compound  system  functional  remark  result
amorphous SiO2 with 4.1 OH per nm²  band of the Si-O stretch of OH bonded to Si (the higher in wavenumber of 2 such; one mode per cell) at the reacting site before the step O-H* + O-HfI3* → (O)2HfI2* + HI (earlier: HfI4 binds at O-H and loses I as HI), 1.5 nm² cell  r2SCAN+rVV10  such values missed their lab check in r2SCAN+rVV10; one small patch, and a learned potential made the glass  harmonic wavenumber 1046 cm-1; harmonic wavenumber with D in place of H 1015 cm-1
NH2/NH-terminated β-Si3N4(0001) (6.0 NH2 nm⁻², 6.0 NH nm⁻²)  band of the N-H stretch of hydrogen-bonded NH2 bonded to Hf and Si (the higher in wavenumber of 2 such; one mode per cell) at the reacting site after the step N-HfCl3* + NH3 → N-HfCl2(NH2)* + HCl (earlier: HfCl4 binds at N-H and loses Cl as HCl), cell area 1.5 nm²  r2SCAN+rVV10  such values missed their lab check in r2SCAN+rVV10; the product may have lower forms  harmonic wavenumber 3365 cm-1; harmonic wavenumber with D in place of H 2443 cm-1
otherwise hydrogen-covered silicon (110) face  band of the bend of SiH bonded to three Si (4 modes per cell) beside the reacting site before the step BH3(g) → BH2* + H* (at two bonded surface atoms (bare Si and bare Si)), cell area 1.3 nm²  r2SCAN+rVV10  -  harmonic wavenumber (intensity-weighted mean) 625 cm-1; harmonic wavenumber with D in place of H 466 cm-1
hydroxylated monoclinic HfO2(-111), with 2.3 terminal OH and 2.3 bridging OH per nm²  band of the bend of OH bonded to two Hf (the lower in wavenumber of 2 such; one mode per cell) at the reacting site before the step O-H* + GaEt3 → O-GaEt2* + C2H6, 1.3 nm² cell  r2SCAN+rVV10  such values missed their lab check in r2SCAN+rVV10  harmonic wavenumber 943 cm-1; harmonic wavenumber with D in place of H 686 cm-1